{"compound": "NiPtAl2", "space_group": "P4/mmm, no. 123", "system": "under uniaxial strain of +1.6% in the [001] direction, other dimensions fixed", "method": "HSE06", "mean density of states in a window of roughly ±0.2 eV centred on E_F [states/eV per atom]": 0.328, "⟨v_F⟩ [10⁵ m/s]": 8.443, "E_strain [meV atom⁻¹]": 2.510, "σ_uniaxial (tensile > 0) [GPa]": 3.515}
{"compound": "ScCo4Au", "space_group": "F-43m, no. 216", "method": "HSE06", "remark": "doubtful", "mean density of states in a window of roughly ±0.2 eV centred on E_F [states/eV per atom]": 0.394}
{"compound": "Cr6PdPtN2", "space_group": "Fm-3m, no. 225", "system": "+2.25% shear deformation between [001] and [110]", "method": "r²SCAN", "remark": "doubtful: two programs disagree under PBEsol", "mean density of states in a window of roughly ±0.2 eV centred on E_F [states/eV per atom]": 0.800, "maximum local spin moment [Bohr magnetons]": 1.735, "E_strain [meV atom⁻¹]": -69.42}
{"compound": "TaTiSi", "space_group": "I4/mmm, no. 139", "method": "GGA-PBEsol", "mean density of states in a window of roughly ±0.2 eV centred on E_F [states/eV per atom]": 0.599, "G_VRH [GPa]": 90.15, "VRH-averaged elastic modulus E [GPa]": 232.9, "elastic modulus C11 [GPa]": 250.0, "elastic modulus C12 [GPa]": 171.6, "elastic modulus C13 [GPa]": 119.3}
{"compound": "TiFeO3", "space_group": "Amm2, no. 38", "lab value": "TiFeO3 (R-3): ordered moment = 4 μB (for Fe, approximate, neutron diffraction)", "method": "mBEEF", "mean density of states in a window of roughly ±0.2 eV centred on E_F [states/eV per atom]": 0.312, "DOS spin polarization near E_F [%]": -91.27, "maximum local spin moment [Bohr magnetons]": 3.664}
{"compound": "CaZrPt2Sn", "space_group": "I-4m2, no. 119", "method": "vdW-DF3-opt2", "mean density of states in a window of roughly ±0.2 eV centred on E_F [states/eV per atom]": 0.608}
{"compound": "Hf4CN", "space_group": "Cmmm, no. 65", "method": "rSCAN", "mean density of states in a window of roughly ±0.2 eV centred on E_F [states/eV per atom]": 0.413}
{"compound": "CuO", "space_group": "P4_2/mmc, no. 131", "system": "+1.5% (100) biaxial strain", "method": "vdW-DF-cx", "mean density of states in a window of roughly ±0.2 eV centred on E_F [states/eV per atom]": 0.556, "⟨v_F⟩ [10⁵ m/s]": 2.938, "E_strain [meV atom⁻¹]": 4.622, "mean biaxial stress (tension positive) [GPa]": 4.444}
{"compound": "Nb2TiSiC4", "space_group": "P3m1", "system": "+2.4% uniaxial strain along [11-20]", "method": "GGA-PBEsol", "mean density of states in a window of roughly ±0.2 eV centred on E_F [states/eV per atom]": 0.311, "E_strain [meV atom⁻¹]": 1.534, "σ_uniaxial (tensile > 0) [GPa]": 1.643}
{"compound": "ZrTiCu", "space_group": "I4mm, no. 107", "method": "MS-B86bl", "mean density of states in a window of roughly ±0.2 eV centred on E_F [states/eV per atom]": 0.592, "⟨v_F⟩ [10⁵ m/s]": 3.348}
{"compound": "TiSb2", "space_group": "P4/nmm, no. 129", "method": "HISS", "mean density of states in a window of roughly ±0.2 eV centred on E_F [states/eV per atom]": 0.336}
{"compound": "Pd2Tl3", "space_group": "P-3m1, no. 164", "method": "optB88-vdW", "mean density of states in a window of roughly ±0.2 eV centred on E_F [states/eV per atom]": 0.309}